Calculated properties

formula; system; method; remark; log10 of the thermal desorption rate constant k_des in s⁻¹ at 200 °C; log10 of the thermal desorption rate constant k_des in s⁻¹ at 300 °C; log10 of the thermal desorption rate constant k_des in s⁻¹ at 400 °C
cod adsorbed on Cu(111); cod: 1,5-cyclooctadiene; detailed balance with unit sticking on optB88-vdW//rev-vdW-DF2; the same calculation in rev-vdW-DF2 missed its lab check on binding energies; 7.8; 9.2; 10.2
MoF5 adsorbate on Mo(111); -; detailed balance with unit sticking on r2SCAN+rVV10//rev-vdW-DF2; "the same calculation in rev-vdW-DF2 missed its lab check on binding energies; some starts fell apart, so it may be short-lived"; -40.2; -29.9; -22.7
AlH2(acac)(ads) on Rh(111); acac: acetylacetonate; detailed balance with unit sticking on r2SCAN+rVV10//rev-vdW-DF2; "the same calculation in rev-vdW-DF2 missed its lab check on binding energies; some starts fell apart, so it may be short-lived; the slab's lower magnetic state isn't used"; -16.7; -10.4; -6.1
CH2CH2CH2CH2CH2 ring adsorbed on Co(0001); -; detailed balance with unit sticking on optB88-vdW//rev-vdW-DF2; the same calculation in rev-vdW-DF2 missed its lab check on binding energies; 9.5; 10.5; 11.2
SiClI3 on the Si-terminated (111) surface of CoSi2; -; detailed balance with unit sticking on rev-vdW-DF2; this method missed its lab check on binding energies; 10.7; 11.8; 12.5
CH3CCH on the Si-terminated (10-12) surface of TaSi2; -; detailed balance with unit sticking on RPBE//rev-vdW-DF2; the same calculation in rev-vdW-DF2 missed its lab check on binding energies; 0.9; 3.8; 5.8
CH3CCH on Hf/N-terminated HfN(100); -; detailed balance with unit sticking on optB88-vdW//rev-vdW-DF2; "the same calculation in rev-vdW-DF2 missed its lab check on binding energies; the program warned about an electronic state"; -2.5; 0.8; 3.1
CH3NCH2 adsorbed on Si-terminated ZrSi2(021) (axes c < a < b); -; detailed balance with unit sticking on r2SCAN+rVV10//rev-vdW-DF2; the same calculation in rev-vdW-DF2 missed its lab check on binding energies; -2.1; 1.5; 3.9
adsorbed cyclo[CH2CH2CH2CH2CH2CH2CH2CH2] on the Si-terminated IrSi(011) surface (axes b < a < c); -; detailed balance with unit sticking on rev-vdW-DF2; this method missed its lab check on binding energies; 10.0; 11.1; 11.8
atomic Br adsorbed on Si-terminated C54-TiSi2(111); -; detailed balance with unit sticking on optB88-vdW//rev-vdW-DF2; the same calculation in rev-vdW-DF2 missed its lab check on binding energies; -16.0; -10.8; -7.1
Br adatom on Si-terminated Mo3Si(110); -; detailed balance with unit sticking on RPBE//rev-vdW-DF2; the same calculation in rev-vdW-DF2 missed its lab check on binding energies; -11.7; -7.2; -4.1
C2H6 on Si/Ti-terminated Ti5Si3(0001); -; detailed balance with unit sticking on rev-vdW-DF2; "this method missed its lab check on binding energies; the program warned about an electronic state"; 11.4; 12.0; 12.3